O_i close to the Si(001)–SiO2 boundary, 0.4 Å from interface 1 into the Si, q = +2: bonded to 2 Si, q = -2: bonded to 2 Si / TASK (remark: one site in one model; shallow levels aren't counted; the defect moves or rebonds away from this site) / thermodynamically stable charge state across the entire band gap of Si: 0.00 e